[r2SCAN meta-GGA] PaFe4P12 (#204): calculated density = 5.88 g/cc, cohesive energy of the solid = 4.42 eV atom⁻¹